Simulation summary

YTiO3 (Pm-3m) by LAK (remark: doubtful: it includes the strain energy of another functional's geometry) → formation enthalpy -3.26 eV atom⁻¹
LaPd2Sb2 (P4/nmm), -1% biaxial strain in the (100) plane by MACE-MPA-0 (machine-learned potential) → ΔE vs. the undeformed cell 1.577 meV per atom, half-trace of the in-plane stress tensor (compression negative) -1.104 GPa
Sn3Ge3N8 (Imm2) by r2SCAN+D3(BJ)-ATM (remark: without LO-TO splitting) → top zone-centre optical mode 848 cm^-1
W4S3Se5 (P3m1), -3% biaxial strain in the (0001) plane by GFN1-xTB (tight binding) → ΔE vs. the undeformed cell 23.26 meV per atom, half-trace of the in-plane stress tensor (compression negative) -7.298 GPa